Simulation summary

r²SCAN gives an In atom (with a share of the trapped electrons; neighbours O at 2.12, 2.14 and 2.34 Å; nearest metal Zn at 2.82 Å; 1.46 Å from the defect) at an O vacancy (charge 0; the missing O was bonded to 2 In and 2 Zn; nearest metals In at 1.5 Å, Zn at 2.3 Å, In at 2.3 Å, Zn at 3.3 Å and Ga at 3.4 Å) in low-density amorphous InGaZnO4 (5.24 g/cm³) (remark: a learned potential made the glass) a number of s electrons gained within the atom's sphere on introducing the defect of 0.23.